compound  space group  case  functional  remark  result
ScCoSi  P4/nmm  -  r2SCAN meta-GGA  the magnetic order is undecided  magnetic moment per atom 0.00 Bohr magnetons per atom
BaCu2TiS4  P3121  -  HSE06 hybrid DFT  -  magnetic moment per atom 0.00 Bohr magnetons per atom
Ni5Al2O8  C2/m  -  r2SCAN+U  -  compression modulus 198 GPa
Sc2ZrRu2CuAg  I4mm  -  r2SCAN meta-GGA  -  modulus of rigidity 68 GPa; Young's modulus 175 GPa
wurtzite manganous oxide(10-10)  -  on: cation  r2SCAN meta-GGA  -  H2O adsorption energy (ΔE_ads) at a cationic metal or metalloid center -1.00 eV; NH3 adsorption energy (ΔE_ads) at a cationic metal or metalloid center -1.00 eV; relative energy of adsorption ΔEad(H2O) − ΔEad(NH3) at a surface metal or metalloid ion 0.00 eV
CaGd3Tb4N8  R-3m  -  r2SCAN meta-GGA  4f moments left out  magnetic moment per atom 1.25 Bohr magnetons per atom
LiRh4InGa4(2 1 0)  P4/m  -  r2SCAN meta-GGA  -  r2SCAN-calculated energy of nondissociative adsorption of H2 -0.12 eV
Ti2WZn  Fm-3m  -  r2SCAN meta-GGA  -  magnetic moment per atom 0.00 Bohr magnetons per atom
Fe7Ga3  C2/m  (510) surface  r2SCAN meta-GGA  -  specific surface energy 1.79 J m⁻²
V5O9  P-1  -  r2SCAN, for its lowest face  -  surface energy 0.68 J m⁻²; electron work function 5.33 eV
Sc2ZrC2Bi2  R3m  -  r2SCAN+D4  -  ΔEf -0.65 eV per atom
AgCuAl2Se4  I-42m  -  r2SCAN meta-GGA  -  mean atomic volume 23.0 Å³/atom